First-principles data

compound  symmetry  theory  directionally averaged hole effective mass (harmonic mean) [mₑ]
Ti2RuNiBi2  I-42d, #122  vdW-DF3-opt1  0.714